cubic AgCuCoSn (space group F-43m) (P = 5 GPa) was studied in GGA-PBEsol, where its volume per atom equals 14.2 Å³ per atom. tetragonal Sr₂ScTe₃F (space group I4mm) (P = 3 GPa) was studied in LDA, where its theoretical Eg equals 0.56 eV. Within PBEsol+SOC, Pd2Au (space group Immm) is found to have a mean density of states in a window of roughly ±0.2 eV centred on EF of 1.246 states/eV per atom. Within CHGNet 0.3.0 (machine-learned potential), orthorhombic HfTi₂MoO₈ (space group Cmmm) is found to have a volume per atom of 11.6 Å³ per atom. monoclinic Cd₂Si₂P₃I₃ (space group Cm) was studied in rev-vdW-DF2, where its a-axis lattice constant equals 20.87 angstrom, its length of lattice vector b equals 3.734 angstrom, its c-axis lattice parameter equals 6.560 angstrom, its mass per unit volume equals 5.010 g cm⁻³, its avg. NN distance rNN equals 2.596 angstrom and its lattice parameter β (conventional cell) equals 101.9 deg. tetragonal NbNO (space group I4₁md) (P = 4 GPa) was studied in RPBE, where its harmonic average of the effective mass of holes over crystal directions equals 0.494 m_0. Within LAK, rhombohedral Hf₃VC₂N₂ (space group R3m) (remark: doubtful: it includes the strain energy of another functional's geometry) is found to have a heat of formation of -1.28 eV/atom. Within GGA-PBEsol, rhombohedral ScGaN₂ (space group R-3m) (uniaxially strained by -1.5% along [11-20]) (remark: doubtful) is found to have a CBM effective mass of 0.48 m_0. W3MoS4Te4 (space group Pm) was studied in LDA, where its volume per atom equals 21.2 Å³ per atom. Within PBEsol+D3(BJ), a two-dimensional crystal of InGaSSe is found to have a theoretical Eg of 1.33 eV. Within MACE-MPA-0 (machine-learned potential), trigonal Cd₂Mg₂S₃Se (space group P3m1) (remark: without LO-TO splitting) is found to have a top zone-centre optical mode of 342 cm⁻¹. Within PET-OMAD-S (machine-learned potential), corundum-type gallium(III) oxide (uniaxially strained by -2.4% along [11-20]) is found to have an energy relative to the unstrained structure of 4.823 meV/atom and a uniaxial stress (tension positive) of -6.539 GPa. Within LDA, tetragonal TaCrN₂ (space group P4/mmm) is found to have a mean density of states in a window of roughly ±0.2 eV centred on EF of 0.431 states/eV per atom, a mean carrier speed at the Fermi energy of 6.361 10⁵ m/s, a spin polarization ratio near the Fermi energy of -6.72 % and a largest on-site spin moment of 2.082 μ_B. Within PET-MAD-S 1.6 (machine-learned potential), orthorhombic MgZnO₂ (space group Pmn2₁) (P = 5 GPa) is found to have a volume per atom of 11.4 Å³ per atom. Within PW91, CsCl-type MgAu (remark: without LO-TO splitting) is found to have a top zone-centre optical mode of 187 cm⁻¹. A two-dimensional crystal of WReO₆ was studied in GGA-PBEsol, where its avg. NN distance rNN equals 1.810 angstrom, its vertical distance between the top and bottom atoms equals 6.274 angstrom, its a-axis lattice constant equals 3.744 angstrom, its length of lattice vector b equals 3.766 angstrom and its average distance from the Re site to its 5 nearest neighbors equals 1.866 angstrom.